Formula & Symmetry & Case & Theory & Remark & Result \\
\hline
ScSnO₂(112̄0) surface & #166 & 8.0 Å film & MS1 & doubtful & vacuum work function 3.31 eV \\
O'3-NaNiO2 & C2/m & (100) surface, 5.0 Å film & DFT-LDA & - & ionization potential 6.79 eV \\
Zr4BTe4 & C2/m & Se substituting for Te (4-fold site), 1 in 12 & r²SCAN+SOC & doubtful: it includes the strain energy of another functional's geometry & ΔE_sub -0.84 eV \\
Sc₄TiN₅ & #139 & - & HSE & - & calculated bandgap 0.00 eV \\
La₄AgAl & #123 & neutral silver on the lanthanum site (AgLa) (next to 4 Ag, 1 Al and 9 La), 24-atom cell & BEEF-vdW & - & density of states N(E) averaged over approximately E_F ± 0.4 eV 1.162 states/eV per atom \\
In3GaAl3P7 & Cm & neutral In vacancy (site 1 of 3), 42-atom cell & r²SCAN & - & average outward movement of the atoms coordinating the defect site -0.232 angstrom; maximum host-atom displacement Δr_max 0.348 angstrom \\
In₂Se(0001) surface & #194 & 16.9 Å film & DFT-LDA & - & vacuum work function 3.73 eV \\
Sr₃SiCl₂(100) surface & #71 & 12.2 Å film & TM & doubtful: it includes the strain energy of another functional's geometry & γ_surf 0.51 J/m2 \\
KSr2RuO5 & Immm & (010) surface, 6.1 Å film & HSE & not the ground state & electron affinity (EA) 3.09 eV \\
Ti₈In(100) surface & #139 & 17.7 Å film & N12 & - & vacuum work function 3.01 eV \\
Sr₄MoAlO₈ & #65 & - & PBEsol+DMFT & - & maximum dynamically screened moment of a d shell in the paramagnetic state 0.838 Bohr magnetons; maximum equal-time d-shell moment 1.634 Bohr magnetons \\
NbW₄Mo₅(101) surface & #123 & 9.3 Å film & r²SCAN+SOC & - & γ_surf 3.73 J/m2 \\
CaBi₂O₄(001) surface & #12 & 12.2 Å film & HSE03 & - & ionization potential 6.15 eV \\
YPtP(112̄0) surface & #187 & 6.1 Å film & WC & - & vacuum work function 4.07 eV \\
Ba4GaO & Pmn21 & (100) surface, 10.6 Å film & optB88-vdW & doubtful: it includes the strain energy of another functional's geometry & γ_surf 0.50 J/m2 \\
AlB₂N₂P(100) surface & #119 & 5.9 Å film & HISS & doubtful: the cells may differ in a second way, such as a distortion that only some of them made, so their differences needn't come from the stated change & electron affinity (EA) 3.41 eV \\
Ca₅Sn₂Sb & #140 & neutral oxygen interstitial (Oᵢ), 32-atom cell, from the pure elements & HSE & doubtful: it includes the strain energy of another functional's geometry & ΔE_f -5.64 eV \\
Ag₂Cu₂Al₃ & #160 & cobalt incorporated on the copper sublattice (CoCu) (next to 6 Al and 6 Cu), 1 in 8 & r²SCAN+rVV10 & - & density of states N(E) averaged over approximately E_F ± 0.4 eV 0.325 states/eV per atom \\
Co₂IrCu₃Al₃ & #42 & - & PET-OMat-S (machine-learned potential) & - & formation energy -0.28 eV per atom \\
YRhIn & P-62m & - & vdW-DF3-opt1 & doubtful: it includes the strain energy of another functional's geometry & formation energy -0.79 eV per atom \\
Ga₄AlN₂P₃ & - & film with its surfaces parallel to the (112̄0) planes, about 7 Å thick (on the ordered crystal's own axes), with Sb for the outermost P & optB88-vdW & - & electron affinity (EA) 4.01 eV \\
TiNb₅Al₂C₄ & #156 & zirconium incorporated on the niobium sublattice (ZrNb) (site 2 of 5), 1 in 20 & r²SCAN & - & density of states N(E) averaged over approximately E_F ± 0.4 eV 0.321 states/eV per atom \\
Ti4ZnN2 & Cmcm & neutral Ti vacancy (3-fold site), 42-atom cell & r²SCAN & - & average outward movement of the atoms coordinating the defect site 0.084 angstrom; maximum host-atom displacement Δr_max 0.250 angstrom \\
SnAgAuInBi & #156 & - & PET-MAD-S 1.6 (machine-learned potential) & doubtful: the cell and its end members may not have kept one structure & alloy formation enthalpy from the P3m1 parent compounds SnAu₂InBi and SnAg₂InBi 83.32 meV/atom \\